Simulation summary

DFT (PBEsol) predicts that L12 SnPt₃ [Pm-3m] (biaxially strained by -2.25% in the (110) plane, cell otherwise fixed) (remark: without LO-TO splitting) has a highest phonon wavenumber at q = 0 (without LO–TO splitting) of 200 1/cm. DFT (PBEsol) gives WGeO₄ [R-3m] (remark: doubtful: two programs disagree under PBEsol) an E_form of -1.67 eV/atom. GFN1-xTB (tight binding) gives Al₃P₂As [P3m1] a volume per atom of 21.5 Å³/atom. DFT (LDA) gives VLiK₂S₄ [Fddd] (+1% biaxial strain parallel to (001)) a hole effective mass mh* harmonically averaged over directions of 1.792 m₀, a strain-induced change in total energy of 0.655 meV per atom and a mean in-plane stress σ∥ (positive = tensile) of 0.441 GPa. MACE-MPA-0 (machine-learned potential) gives Ni3Cu3Sn2 [R3m] (remark: without LO-TO splitting) a highest phonon wavenumber at q = 0 (without LO–TO splitting) of 206 1/cm. DFT (r2SCAN) gives Pb₂Li₇ [Cmmm] (uniaxial ε_[100] = +1.5%, ε⊥ = 0) a mean nearest-neighbour (NN) spacing of 2.792 angstrom, a shortest Li–neighbor distance in the first coordination shell of 2.736 angstrom and a maximum first-shell Li–neighbour separation r_max of 3.539 angstrom. r2SCAN+rVV10 gives Ti₂SnCGe₂ [P3m1] (remark: doubtful: it includes the strain energy of another functional's geometry) an E_form of 0.20 eV/atom. DFT (PBEsol) predicts that Al₃NAs₂ [I-4m2] has a shear modulus (VRH average) of 46.81 GPa, a Young's modulus E in the Hill approximation of 120.7 GPa, an elastic stiffness coefficient c11 of 179.0 GPa, an elastic stiffness coefficient c12 of 55.77 GPa and an elastic stiffness coefficient c13 of 72.82 GPa.